First-principles data

Cu4SiGeTe6 (space group Cm) | TASK | near-Fermi-level density of states (DOS, window half-width ≈ 0.4 eV) 0.162 states/eV per atom
FeIr2Rh2 (space group Cm) | HISS (remark: not the ground state) | near-Fermi-level density of states (DOS, window half-width ≈ 0.4 eV) 0.490 states/eV per atom | spin polarization near E_F 3.07 % | maximum spin magnetic moment on a single atom 3.747 Bohr magnetons | ΔE_mix vs. I4/m FeIr4 and I4/m FeRh4 22.78 meV/atom
HgSiTe (space group P3m1) | N12-SX | near-Fermi-level density of states (DOS, window half-width ≈ 0.4 eV) 0.273 states/eV per atom
LaMn2Ge2N (space group Cmmm), biaxially strained by +2% in the (001) plane, cell otherwise fixed | HSE03 | near-Fermi-level density of states (DOS, window half-width ≈ 0.4 eV) 0.415 states/eV per atom | maximum spin magnetic moment on a single atom 3.898 Bohr magnetons | ΔE vs. the undeformed cell 7.955 meV/atom | mean in-plane normal stress in the tension-positive convention 3.581 GPa
WAuSe4 (space group P2/m) | rVV10+SOC | near-Fermi-level density of states (DOS, window half-width ≈ 0.4 eV) 0.452 states/eV per atom
Sc2MnAgC (space group P4/mmm), +0.5% strain applied along the [001] axis | DFT-r2SCAN | near-Fermi-level density of states (DOS, window half-width ≈ 0.4 eV) 0.477 states/eV per atom | maximum phonon frequency at Γ (simulation cell) 706.9 1/cm | maximum spin magnetic moment on a single atom 3.111 Bohr magnetons | ΔE vs. the undeformed cell 0.275 meV/atom | uniaxial stress (+ tensile, − compressive) 1.067 GPa
Sr2Ru4Ge2AsP (space group Amm2) | DFT-HSE06 | near-Fermi-level density of states (DOS, window half-width ≈ 0.4 eV) 0.330 states/eV per atom
Pb2GeSi9 (space group P3m1) | rev-vdW-DF2 | near-Fermi-level density of states (DOS, window half-width ≈ 0.4 eV) 0.207 states/eV per atom